DFT results

1. the transition state of the gas-phase protolysis MoO2Cl2 + CH3CH2OH → MoO2(CH3CH2O)Cl + HCl, singlet path: ωB97X-D3(BJ) H-Cl distance (forming bond) 1.47 Å, H-Cl Mayer bond order (forming bond) 0.62